Calculated properties

Compound, System, Method, Remark, Energy of the product minus that of the free molecule plus the empty glass [eV]
a-Hf₂Si₂O₅N₂, "reaction Si-N + H2 → Si-H + H-N of one molecule with one Si-N bond, site-averaged over 3 representative bonds", PBE0-D3(BJ) on r²SCAN+rVV10 geometries, the same calculation in r2SCAN+rVV10 missed its lab check on reaction energies; a learned potential made the glass; the search is unsure in glasses with a metal; many such bonds gave no path; at some sites the attacked bond doesn't fully break, 1.26